Calculated properties

Q: What does transition-state theory on r2SCAN+rVV10 give for a single Mo adatom on one pseudomorphic layer of Ir grown on Cu(111) (remark: not checked against measurements; the search for paths was incomplete; the added element's arrangement is assumed; the prefactor is assumed, and may be tenfold off)?
A: The rate per path of hopping in the easiest direction (25 °C) is 360000 s⁻¹, the rate per path of hopping in the easiest direction (100 °C) is 1.3e+07 s⁻¹, the rate per path of hopping in the easiest direction (250 °C) is 8.2e+08 s⁻¹ and the rate per path of hopping in the easiest direction (400 °C) is 8.8e+09 s⁻¹.